When NbNi2TeSe2 in P21/m is calculated with r2SCAN+rVV10, the avg. Bader vol. (Ni) is 12.3 Å^3, the avg. Bader vol. (Nb) is 13.6 Å^3, the avg. Bader vol. (Te) is 31.3 Å^3 and the avg. Bader vol. (Se) is 25.7 Å^3.
When Ba2Bi2CuMgF14 in C2/c is calculated with r2SCAN+U, the avg. Bader vol. (Ba) is 24.3 Å^3, the avg. Bader vol. (Bi) is 16.4 Å^3, the avg. Bader vol. (Cu) is 9.2 Å^3, the avg. Bader vol. (Mg) is 5.0 Å^3 and the avg. Bader vol. (F) is 14.8 Å^3.
We ran r2SCAN on Ti3Sn7O20 in Cmmm and found that its avg. Bader vol. (Ti) is 6.9 Å^3, its avg. Bader vol. (Sn) is 9.8 Å^3 and its avg. Bader vol. (O) is 12.9 Å^3.
We ran r2SCAN on ordered Sr0.5Ca0.5Pt5 in Pmmm and found that its avg. Bader vol. (Sr) is 16.9 Å^3, its avg. Bader vol. (Ca) is 13.2 Å^3 and its avg. Bader vol. (Pt) is 19.1 Å^3.
When La2PdPtGe4 in Amm2 is calculated with r2SCAN, the avg. Bader vol. (La) is 22.4 Å^3, the avg. Bader vol. (Pd) is 20.3 Å^3, the avg. Bader vol. (Pt) is 23.4 Å^3 and the avg. Bader vol. (Ge) is 20.3 Å^3.
When RbSrMgBr5 in C2/c is calculated with r2SCAN+rVV10, the avg. Bader vol. (Rb) is 30.5 Å^3, the avg. Bader vol. (Sr) is 19.5 Å^3, the avg. Bader vol. (Mg) is 6.5 Å^3 and the avg. Bader vol. (Br) is 46.7 Å^3.
When Tl2CuRhF6 in Fm-3m is calculated with r2SCAN, the avg. Bader vol. (Tl) is 24.5 Å^3, the avg. Bader vol. (Cu) is 10.1 Å^3, the avg. Bader vol. (Rh) is 12.4 Å^3 and the avg. Bader vol. (F) is 12.2 Å^3.
We ran r2SCAN on FeHf4S8 in C2/m and found that its avg. Bader vol. (Fe) is 11.5 Å^3, its avg. Bader vol. (Hf) is 12.3 Å^3 and its avg. Bader vol. (S) is 25.4 Å^3.
When IrPd3In4 in P4/mmm is calculated with r2SCAN, the avg. Bader vol. (Ir) is 20.5 Å^3, the avg. Bader vol. (Pd) is 18.3 Å^3 and the avg. Bader vol. (In) is 15.6 Å^3.
When CaV2Ir2 in I4/mmm is calculated with r2SCAN, the avg. Bader vol. (Ca) is 13.2 Å^3, the avg. Bader vol. (V) is 11.3 Å^3 and the avg. Bader vol. (Ir) is 27.7 Å^3.
We ran r2SCAN on Ba2Cu4Sb3As in P-4m2 and found that its avg. Bader vol. (Ba) is 25.5 Å^3, its avg. Bader vol. (Cu) is 16.1 Å^3, its avg. Bader vol. (Sb) is 29.2 Å^3 and its avg. Bader vol. (As) is 24.5 Å^3.
When Ta5Rh in Cmmm is calculated with r2SCAN, the avg. Bader vol. (Ta) is 16.7 Å^3 and the avg. Bader vol. (Rh) is 19.6 Å^3.
We ran r2SCAN on Pt2Cu3Zn4 in C2/m and found that its avg. Bader vol. (Pt) is 19.3 Å^3, its avg. Bader vol. (Cu) is 11.8 Å^3 and its avg. Bader vol. (Zn) is 11.2 Å^3.
When ZrIr5 in Cmmm is calculated with r2SCAN, the avg. Bader vol. (Zr) is 10.8 Å^3 and the avg. Bader vol. (Ir) is 16.0 Å^3.
We ran r2SCAN on NpRu2RhB2 in Cmmm and found that its avg. Bader vol. (Np) is 18.5 Å^3, its avg. Bader vol. (Ru) is 14.8 Å^3, its avg. Bader vol. (Rh) is 15.1 Å^3 and its avg. Bader vol. (B) is 7.6 Å^3.
When Rb3SnS3 in C2/m is calculated with r2SCAN+rVV10, the avg. Bader vol. (Rb) is 29.6 Å^3, the avg. Bader vol. (Sn) is 21.2 Å^3 and the avg. Bader vol. (S) is 39.6 Å^3.